Calculated properties

We ran r2SCAN-D4//PBE0-D3(BJ) on the gas-phase reaction GaF3(AsH3) → GaF3 + AsH3 (remark: this method missed its lab check) and found that its bond dissociation enthalpy at 298 K is 73.1 kJ mol⁻¹. When the gas-phase reaction B(CH2tBu)Cl2 → BCl2 + CH2tBu is calculated with ωB97M-V//PBE0-D3(BJ) (remark: not checked against measurements), the bond dissociation enthalpy at 298 K is 438.1 kJ mol⁻¹, the ΔG<sub>rxn</sub> at 298 K and 1 bar is 379 kJ mol⁻¹, the ΔG<sub>rxn</sub> at 500 K and 1 bar is 337 kJ mol⁻¹ and the ΔG<sub>rxn</sub> at 700 K and 1 bar is 295 kJ mol⁻¹. We ran r2SCAN-D4//PBE0-D3(BJ) on the gas-phase reaction HfEt(NMe2)3 → Hf(NMe2)3 + Et (remark: not checked against measurements) and found that its bond dissociation enthalpy at 298 K is 281.0 kJ mol⁻¹. We ran CCSD(T)//PBE0-D3(BJ) on the gas-phase reaction ZrCl3(OSiH3) → ZrCl3 + OSiH3 (remark: not checked against measurements) and found that its bond dissociation enthalpy at 298 K is 558.6 kJ mol⁻¹. When the gas-phase reaction Hf(OMe)3(OEt) → Hf(OMe)2(OEt) + OMe is calculated with ωB97M(2)//PBE0-D3(BJ) (remark: not checked against measurements), the bond dissociation enthalpy at 298 K is 485.0 kJ mol⁻¹. We ran ωB97M-V//PBE0-D3(BJ) on the gas-phase reaction SnH3(nPr) → SnH3 + nPr and found that its bond dissociation enthalpy at 298 K is 270.9 kJ mol⁻¹, its ΔG<sub>rxn</sub> at 298 K and 1 bar is 219 kJ mol⁻¹, its ΔG<sub>rxn</sub> at 500 K and 1 bar is 183 kJ mol⁻¹ and its ΔG<sub>rxn</sub> at 700 K and 1 bar is 148 kJ mol⁻¹. We ran PBE0-D3(BJ) on the gas-phase reaction SiF3(SMe) → SiF3 + SMe (remark: not checked against measurements) and found that its bond dissociation enthalpy at 298 K is 376.2 kJ mol⁻¹ and its entropy change of the reaction at 298 K and 1 bar is 163 J/(mol K). When the gas-phase reaction ReBr3 → ReBr2 + Br is calculated with CCSD(T)//PBE0-D3(BJ), the bond dissociation enthalpy at 298 K is 250.2 kJ mol⁻¹. When the gas-phase reaction Si(NH2)(NMe2)3 → Si(NMe2)3 + NH2 is calculated with PBE0-D3(BJ) (remark: not checked against measurements), the bond dissociation enthalpy at 298 K is 444.7 kJ mol⁻¹ and the entropy change of the reaction at 298 K and 1 bar is 178 J/(mol K). When the gas-phase reaction SiMe3I → SiMe3 + I is calculated with ωB97M(2)//PBE0-D3(BJ), the bond dissociation enthalpy at 298 K is 345.3 kJ mol⁻¹. We ran ωB97M-V//PBE0-D3(BJ) on the gas-phase reaction Ga(dmap) → Ga + dmap (dmap: 1-dimethylamino-2-propoxo) (remark: not checked against measurements) and found that its bond dissociation enthalpy at 298 K is 427.4 kJ mol⁻¹, its ΔG<sub>rxn</sub> at 298 K and 1 bar is 386 kJ mol⁻¹, its ΔG<sub>rxn</sub> at 500 K and 1 bar is 357 kJ mol⁻¹ and its ΔG<sub>rxn</sub> at 700 K and 1 bar is 328 kJ mol⁻¹. We ran ωB97M(2)//PBE0-D3(BJ) on the gas-phase reaction SiCl3(NHtBu) → SiCl3 + NHtBu (remark: not checked against measurements) and found that its bond dissociation enthalpy at 298 K is 445.1 kJ mol⁻¹. When the gas-phase reaction TeMe(CF3) → TeMe + CF3 is calculated with PBE0-D3(BJ) (remark: spin-orbit coupling is treated only roughly), the bond dissociation enthalpy at 298 K is 208.1 kJ mol⁻¹ and the entropy change of the reaction at 298 K and 1 bar is 160 J/(mol K). When the gas-phase reaction Rh(iPr-amd)(cod) → Rh(iPr-amd) + cod (cod: 1,5-cyclooctadiene, iPr-amd: N,N'-diisopropylacetamidinato) is calculated with ωB97M(2)//PBE0-D3(BJ) (remark: not checked against measurements; the functionals disagree widely; a ground state's spin is unsure), the bond dissociation enthalpy at 298 K is 391.2 kJ mol⁻¹. We ran PBE0-D3(BJ) on the gas-phase reaction TeCl(NHMe) → TeCl + NHMe (remark: not checked against measurements; spin-orbit coupling is treated only roughly) and found that its bond dissociation enthalpy at 298 K is 210.1 kJ mol⁻¹ and its entropy change of the reaction at 298 K and 1 bar is 153 J/(mol K). We ran r2SCAN-D4//PBE0-D3(BJ) on the gas-phase reaction SnHI3 → SnHI2 + I and found that its bond dissociation enthalpy at 298 K is 228.7 kJ mol⁻¹.